HgYCsSe3 (Cmcm, No. 63), temperature: 300, mass of: Cs, mass: 39.0 | Boltzmann equation in r2SCAN, with Cs's mass set to 39 | relative coherence contribution to the lattice thermal conductivity at 300 K (BTE, r2SCAN, one element's mass changed) 12.87 % | four-phonon contribution to the total scattering rate of heat-carrying phonons at 300 K with one element's mass modified (BTE, r2SCAN) 15.6 % | phonon MFP at 50% κ_L accumulation at 300 K from the r2SCAN BTE with the atomic mass of one element modified 11.9 nm | lattice thermal conductivity along the a axis at 300 K from the Boltzmann transport equation in r2SCAN with the atomic mass of one element changed 1.40 W/(m K) | b-axis lattice thermal conductivity at 300 K (BTE, r2SCAN) with the atomic mass of one element changed 0.42 W/(m K) | r²SCAN Boltzmann transport lattice thermal conductivity κ_lat along c at 300 K with an artificial mass for one element 0.96 W/(m K)
CuAu-I ordered InGaAs2 (P-4m2) | r2SCAN+rVV10 | compression modulus 66 GPa
Ni2CdTeO6 (R3, No. 146) | r2SCAN+U | D_calc 6.66 g/cm3 | formation energy with respect to competing phases 8 meV/atom
TlMgSm (P-62m, No. 189) | r2SCAN, with independent particles | film extinction coefficient at 193 nm 1.99 | refractive index n of the film at 193 nm 0.74
MgBe2Te3 (Cc), temperature: 300, mass of: Mg, mass: 112.4 | Boltzmann equation in r2SCAN, with Mg's mass set to 112.4 | κ_l,avg (300 K, BTE, r2SCAN, mass of one element modified) 8.20 W/(m K) | largest principal value of the r2SCAN BTE lattice thermal conductivity tensor at 300 K with the mass of one element artificially altered 8.51 W/(m K) | lattice thermal conductivity along the least conductive direction at 300 K (BTE, r2SCAN, one element's atomic mass modified) 7.83 W/(m K) | κ_L,max/κ_L,min at 300 K (r²SCAN, BTE, mass of one element modified) 1.09 | mean phonon thermal conductivity of the isotopically pure crystal at 300 K from the Boltzmann transport equation in r2SCAN, with the mass of one element altered 8.62 W/(m K) | average frequency-normalised phonon broadening at 300 K from Boltzmann transport in r2SCAN with a modified mass for one element 0.72 %
ZnSc6Te2 (P-62m, No. 189) | LDA | magnetic moment 0.00 Bohr magnetons per atom
HfTe4 (P4/mcc, No. 124) | r2SCAN+rVV10 | V/N 31.3 A^3/atom
HgAl2S4 (I-4) | HSE06 with spin-orbit coupling where it matters, averaged at 300 K, over all directions | average effective mass of holes with the HSE06 hybrid functional 2.16 m_0
Rh5ThAs2 (Immm, No. 71) | r²SCAN | V/N 16.5 A^3/atom
LaMgAg (P-62m) | r²SCAN | V/N 26.3 A^3/atom
Ga3Sc10Sb3 (P-62m, No. 189) | PBEsol | V/N 21.2 A^3/atom
CuTbSb2 (P4/nmm, No. 129) | r²SCAN | formation energy -0.72 eV per atom
MoMg3O6 (R-3, No. 148) | r²SCAN | compression modulus 146 GPa
SnBeCu2S4 (I-42m, No. 121) | r²SCAN | V/N 18.3 A^3/atom
AlSiTe3 (P-31m) | vdW-DF-cx | V/N 28.5 A^3/atom
AlLaBaO4 (P212121, No. 19) | HSE06 | electronic part of the relative permittivity (ε_el) 3.67 | frequency of the softest optical mode at the Brillouin-zone center 66 cm-1 | highest phonon frequency at Γ with the non-analytical term correction 810 cm-1
AlOs5Ti4 (P4/mmm, No. 123), (111) slab | r²SCAN | workfunction 4.55 eV
LiLa2TaO6 (P21/c) | PBE0 | calculated band gap E_g 6.40 eV
PtMgSr (Pnma, No. 62), (112) slab | r²SCAN | workfunction 3.10 eV
FeCoSi (Pnma), (210) surface | r²SCAN | workfunction 4.68 eV
SnMnO4 (I41md, No. 109), temperature: 300 | r²SCAN (remark: without scattering by spins) | lattice thermal conductivity along the most conductive direction at 300 K (BTE, r2SCAN) 24.67 W/(m K) | isotopically pure average lattice thermal conductivity at 300 K (r2SCAN, BTE) 19.69 W/(m K) | BTE-calculated LTC along the a axis at 300 K using r2SCAN 16.55 W/(m K) | lattice contribution to the thermal conductivity along b at 300 K (Boltzmann transport, r2SCAN meta-GGA) 16.55 W/(m K) | c-axis lattice thermal conductivity at 300 K from the Boltzmann transport equation with r2SCAN 24.67 W/(m K)
Cu2SiSeS2 (Imm2), (100) surface | r²SCAN | γ_surf 0.35 J/m^2
Mg3CdSe4 (P-43m), gap: HSE06, wavelength: 589, thickness: 500 | r2SCAN+rVV10 | calculated Kane energy at the minimum direct band gap 11.21 eV
Pt2TlSe3 (P-3m1, No. 164) | r²SCAN | calculated band gap E_g 0.70 eV